DFT results

Crystal, System, Theory, Result
the first transition state in the aqueous cleavage of the Si-N bond of Si(OH)2-NH in the ring Si(OH)2NH(SiH2NH)2 (a cluster model of silicon nitride) by HF with H3O⁺, "3 further explicit waters, etchant at 1 mol/L, its parts already together, associative path; at this point: Si-F forms", ωB97M-V/SMD//B3LYP-D4, "Wiberg bond index of the Si–N bond to the leaving group 0.52; partial charge on the central Si from IAO population analysis 1.85 e; IAO partial charge of the leaving nitrogen atom -0.95 e; WBI(Si–F, forming) 0.15"
first transition state in the aqueous cleavage of the Si-N bond of Si(NH2)F2-N(SiH3)2 (a cluster model of silicon nitride) by water, "3 further explicit waters, in pure water, associative path; at this point: Si-O forms", ωB97M-V/SMD//B3LYP-D4, "Wiberg bond index of the Si–N bond to the leaving group 0.78; partial charge on the central Si from IAO population analysis 1.93 e; IAO partial charge of the leaving nitrogen atom -1.34 e; WBI(Si–O, forming) 0.11"
second transition state in the aqueous cleavage of the Si-N bond of Si(NH2)2F-NHSiH3 (a cluster model of silicon nitride) by F⁻, "6 further explicit waters, etchant at 1 mol/L, associative path; at this point: 2 H transfers", ωB97M-V/SMD//B3LYP-D4, Wiberg bond index of the Si–N bond to the leaving group 0.69; partial charge on the central Si from IAO population analysis 1.78 e; IAO partial charge of the leaving nitrogen atom -1.16 e
fourth transition state in the aqueous cleavage of the Si-N bond of Si(NH2)2(OH)-N(SiH3)2 (a cluster model of silicon nitride) by water (helped by H3PO4), "3 further explicit waters, etchant at 1 mol/L, associative path; at this point: H transfer", ωB97M-V/SMD//B3LYP-D4, Wiberg bond index of the Si–N bond to the leaving group 0.62; partial charge on the central Si from IAO population analysis 1.75 e; IAO partial charge of the leaving nitrogen atom -1.32 e